Simulation summary

| compound | symmetry | case | theory | result |
|---|---|---|---|---|
| InB3N4 | Imm2 | - | r²SCAN+D3(BJ) | energy of formation -0.2 eV per atom |
| InTe | P63/mmc | - | PBE+D3(BJ) | shear modulus (Hill average) 13.02 GPa; Young's modulus (Hill average) 32.88 GPa; elastic constant C11 50.64 GPa; elastic constant C12 16.33 GPa; elastic constant C13 10.62 GPa |
| body-centered cubic tungsten | - | (001) plane strained biaxially by -4.5%, remaining dimensions unchanged | rVV10 | density of states within about 0.2 eV of the Fermi level 0.454 states/eV per atom; mean Fermi velocity 8.583 10⁵ m/s; energy relative to the unstrained cell 163.8 meV/atom; mean in-plane stress, positive in tension -39.66 GPa |
| Mn2FeO3 | P-3m1 | - | SevenNet-l3i5 (machine-learned potential) | volume 11 Å³ per atom |
| LaYGa2O6 | No. 164 | - | PBE | density 5.661 g/cm³; mean distance to the nearest neighbour 2.020 Å; lattice constant a 3.696 Å; lattice constant c 11.48 Å; mean distance from the Ga site to its 5 nearest neighbours 2.030 Å |
| L12 Pd3Sn | - | -0.5% [111] uniaxial strain | PBE | energy relative to the unstrained cell 0.235 meV/atom; uniaxial stress, positive in tension -0.895 GPa |
| Au2As | No. 227 | - | PBEsol | density 13.78 g/cm³; mean distance to the nearest neighbour 2.869 Å; lattice constant a 7.674 Å; mean distance from the As site to its 16 nearest neighbours 3.217 Å |
| boron selenide | No. 167 | - | GLLB-SC | mean electron mass 0.39 electron masses |
| tetragonal BaTiO3 | P4mm | +1.6% biaxial strain in the (110) plane, other dimensions held | r²SCAN | energy relative to the unstrained cell 5.638 meV/atom; mean in-plane stress, positive in tension 4.661 GPa |
| PTaO4 | Cmmm | - | MACE-MPA-0 (machine-learned potential) | volume 10 Å³ per atom |
| WSSe | P-6m2 | +2.4% biaxial strain in the (0001) plane | r²SCAN+D3(BJ) | energy relative to the unstrained cell 17.98 meV/atom; mean in-plane stress, positive in tension 5.975 GPa |
| CuAlTi2O6 | No. 146 | under uniaxial strain of -3% in the [1-100] direction, other dimensions fixed | rigid-ion Morse (force field) | energy relative to the unstrained cell 10.27 meV/atom; uniaxial stress, positive in tension -12.01 GPa |